amorphous In-Ga-Zn oxide (In:Ga:Zn = 5:1:6), O atom (bonded to 1 In and 2 Zn; 3.72 Å from the defect) at an O vacancy (charge +2; the missing O was bonded to 2 In and 1 Ga; nearest metals In at 2.2 Å, Ga at 2.5 Å, Zn at 3.2 Å, Zn at 3.3 Å and In at 3.3 Å)
functional: r2SCAN
remark: not checked against measurements; a learned potential made the glass; includes a lasting rearrangement of the glass; without the cell's charged background, about 0.2 eV higher per unit of positive charge; with the core hole its sign may differ
initial-state O 1s binding-energy shift (relative to its element's mean in the defect-free film): -0.10 eV
initial-state O 1s binding-energy shift (relative to the same atom without the defect): 0.03 eV

the aqueous oxidation of the Si-H bond of Si(BH3⁻)(SiH3)(OH)-H (a cluster model of silicon with boron) by H2O2, 3 further explicit waters, etchant at 1 mol/L, one-step oxidation
functional: ωB97M-V/SMD//B3LYP-D4
remark: this method missed its lab check; probably too high, as this functional overestimates saddles with a long O-O bond
Gibbs energy of the transition state relative to the separated reactants (Si-O forms, H-O forms, Si-H breaks, O-O breaks and 4 H transfers, 25 °C): 142.7 kJ/mol

gaseous Ga(O)Me, name: methyloxogallium
functional: binary-encounter-Bethe (BEB) theory on Hartree-Fock orbitals with an ωB97M-V threshold
remark: not checked against measurements
total electron-impact ionization cross section at 10 eV: 0.115 Å²
total electron-impact ionization cross section at 12 eV: 0.565 Å²
total electron-impact ionization cross section at 15 eV: 1.37 Å²
total electron-impact ionization cross section at 20 eV: 2.95 Å²
total electron-impact ionization cross section at 30 eV: 5.18 Å²
total electron-impact ionization cross section at 50 eV: 7.17 Å²

(0001)-oriented β-Si3N4 with surface concentrations of 6.0 × 10¹⁴ NH2/cm² and 6.0 × 10¹⁴ NH/cm², surface N atom (bonded to H and Si, and to Si of the adsorbate; level with the adsorbate-free surface's top heavy atom) beside the adsorbed product of the step N-H* + N-SiCl3* → (N)2SiCl2* + HCl (earlier: SiCl4 binds at N-H and loses Cl as HCl), adsorbate coverage of 0.67 per nm²
functional: r2SCAN ΔSCF on r2SCAN+rVV10 geometries
remark: its lab check passed, but had no case like this; the product may have lower forms
core-level N 1s binding energy (from the vacuum level of the adsorbate-free surface, calibrated to one measured line): 401.91 eV
core-level N 1s binding-energy shift (relative to the substrate's own line): 1.49 eV
initial-state part of the N 1s shift (relative to the substrate's own line): 0.88 eV
final-state (screening) part of the N 1s shift (relative to the substrate's own line): 0.61 eV

vacuum-separated ZrO2 (001) slab containing 4 cation planes and constructed from the non-centrosymmetric orthorhombic structure (space group Pca2_1), bulk polarization along c, pristine surfaces, named by the polarization of the unrelaxed slab
functional: r2SCAN+rVV10
remark: not checked against measurements; the film left that phase as it relaxed, and what it became depends on the search
mean bond length in cation layer 1 (counted from the polarization's positive face): 2.061 Å
mean bond length in cation layer 2 (counted from the polarization's positive face): 2.118 Å
mean bond length in cation layer 3 (counted from the polarization's positive face): 2.118 Å
mean bond length in cation layer 4 (counted from the polarization's positive face): 2.061 Å

amorphous In-Ga-Zn oxide (In:Ga:Zn = 5:1:3), Ga atom (neighbours O at 1.80, 1.83 and 1.90 Å; H at 1.68 Å; nearest metal Zn at 3.16 Å; 1.68 Å from the defect) at an O vacancy holding one H (charge 0; as H on metal; the missing O was bonded to 2 In, 1 Ga and 1 Zn; nearest metals Ga at 2.0 Å, In at 2.1 Å, In at 2.2 Å, Zn at 2.4 Å and In at 3.4 Å)
functional: r2SCAN
remark: not checked against measurements; a learned potential made the glass; this method's Ga and In couplings were 30 to 70% too small in two measured radicals; the isotropic part lacks core polarization; this form is never the stable one in HSE06
isotropic ⁶⁹Ga hyperfine coupling: 98.0 MHz
principal ⁶⁹Ga hyperfine value (smallest in size): 88.0 MHz
principal ⁶⁹Ga hyperfine value (middle in size): 89.0 MHz
principal ⁶⁹Ga hyperfine value (largest in size): 118 MHz

TaB2 (tantalum diboride) in P6/mmm, hydrogen interstitial migration, without tunneling correction, fastest direction, parallel to the (001) plane
functional: RPBE + harmonic transition-state theory on rescaled r2SCAN geometries and vibrations
remark: not checked against measurements; the real crystal is probably full of vacancies, unlike this ideal one; most of the impurity would be trapped at vacancies, so a measured diffusivity would be lower
log10 of the diffusivity in m²/s (100 °C): -12.1
log10 of the diffusivity in m²/s (400 °C): -9.6
log10 of the diffusivity in m²/s (800 °C): -8.5
activation energy of diffusion (Arrhenius slope at 400 °C): 0.41 eV
log10 of the diffusion prefactor D0 in m²/s (400 °C): -6.5

Ru (0001), bare, reaction C4H9S* + H2 → BuSH + H* at a full inhibitor layer of butanethiol (bound by BuSH → C4H9S* + ½ H2; 5.7 per nm²), slab cell with a surface area of 1.57 nm²
functional: r2SCAN+rVV10
remark: this method missed its lab check on layers' densities and losses; a higher saddle may lie on the way; a lower path may exist; the saddle may be that of another motion
transition-state energy (relative to the separated reactants): 0.68 eV
largest barrier from a minimum on the path itself: 1.36 eV

α-cristobalite SiO2 (101) with silanol number αOH = 4.9 nm⁻² (single silanols), surface O atom (bonded to H and Si, and to Hf of the adsorbate; level with the adsorbate-free surface's top heavy atom) beside the adsorbed product of the step O-Hf(C5H5)(NMe2)2* + NH3 → O-Hf(NH2)(NMe2)2* + CpH (earlier: HfCp(NMe2)3 binds at O-H and loses NMe2 as HNMe2), adsorbate coverage of 0.61 per nm²
functional: r2SCAN+rVV10
remark: the product may have lower forms
bond length O-H: 0.97 Å
bond length O-Si: 1.65 Å
bond length O-Hf (to the adsorbate): 2.54 Å

non-crystalline InGaZnO4, Ga atom (bonded to 4 O; 3.81 Å from the defect) at an O vacancy (charge 0; the missing O was bonded to 2 Ga and 1 Zn; nearest metals Ga at 2.3 Å, Zn at 2.7 Å, Ga at 3.1 Å, Ga at 3.2 Å and Zn at 3.5 Å)
functional: LAK on r2SCAN geometries
remark: such values missed their lab check; a learned potential made the glass; includes a lasting rearrangement of the glass
quadrupole coupling C_Q of ⁷¹Ga: 11.3 MHz

reaction MoCp2* → Mo(cyclo[CCHCHCHCH])(Cp)* + H* on Mo(110)
functional: rev-vdW-DF2
remark: this method puts whole depositions too far uphill
reaction energy (each species adsorbed separately): -0.60 eV

m-hafnium oxide, oxygen–titanium defect pair (O(i)–Ti(Hf)), lowest-energy configuration for each charge state
functional: r2SCAN
remark: the supercell may bias an open shell's anisotropy; not checked against measurements
lowest principal value of the elastic dipole (positive if it expands the crystal) (charge +1, Fermi level at the valence band top): -7.2 eV
middle principal value of the elastic dipole (positive if it expands the crystal) (charge +1, Fermi level at the valence band top): 5.2 eV
highest principal value of the elastic dipole (positive if it expands the crystal) (charge +1, Fermi level at the valence band top): 7.2 eV